First-principles data

PW91 predicts that monoclinic PtPd2NiSi4 (space group Pm) (-2.4% biaxial strain in the (001) plane, other dimensions held) has an electronic DOS in a window of about ±0.2 eV centered on the Fermi energy of 0.277 states/eV per atom, an energy relative to the unstrained structure of 18.97 meV per atom and an avg. in-plane stress (+ = tension) of -9.230 GPa.
PET-OMat-S (machine-learned potential) predicts that tetragonal ScGaAl2N4 (space group P4mm) (-3% uniaxial strain along [100]) has an energy relative to the unstrained structure of 11.63 meV per atom and a uniaxial stress (tension positive) of -13.08 GPa.
GGA-PBE predicts that tetragonal MgHgZn2Te4 (space group P-4m2) (-2.25% uniaxial strain along [100], other dimensions held) has a lowest Γ-point phonon frequency excluding acoustic modes (imaginary reported as negative) of 25.36 cm^-1.
GGA-PBE predicts that tetragonal Mn2Sn3Ge (space group I4_1/amd) has a unit-cell edge length a of 4.026 Å and a lattice parameter c of 31.20 Å.
PET-OMat-S (machine-learned potential) gives rhombohedral Zn2AsI (space group R3m) (+2% biaxial strain in the (0001) plane) an energy relative to the unstrained structure of 6.966 meV per atom and an avg. in-plane stress (+ = tension) of 1.690 GPa.
PBE0 predicts that anatase titania (space group I4_1/amd) (+2.4% biaxial strain in the (001) plane) has a computed lowest direct band-gap energy E_dir of 4.517 eV. In the lab, unstrained TiO2 (anatase, I41/amd) shows a smallest direct gap of 3.5 eV.
PBE+U gives cubic Cr4Co3AgO12 (space group Im-3) a ΔE_f of -1.7 eV per atom.
GW (G₀W₀@PBE) gives monoclinic BiSbSe2I2 (space group P2_1/m) a computed lowest direct band-gap energy E_dir of 1.962 eV.
PET-OMAD-S (machine-learned potential) gives GeSc2Se2Te2 (space group Imm2) (-2.4% uniaxial strain along [001]) a V/N of 25 Å³/atom.
PET-OMat-S (machine-learned potential) gives Ru2Co3Cu5 (space group P-6m2) a shear modulus (VRH average) of 77.48 GPa, an aggregate Young's modulus Y (VRH) of 200.8 GPa, an elastic constant C11 of 286.7 GPa, an elastic constant C12 of 117.3 GPa, an elastic constant C13 of 95.49 GPa and an elastic constant C33 of 287.9 GPa.
revTPSS gives tetragonal PtNi2Si6 (space group I4/mmm) (at 4.5 GPa) an electronic DOS in a window of about ±0.2 eV centered on the Fermi energy of 0.286 states/eV per atom.
DFT-LDA predicts that K2O6BrCl (space group R3m) (+3.6% uniaxial strain along [1-100]) has a computed lowest direct band-gap energy E_dir of 4.297 eV.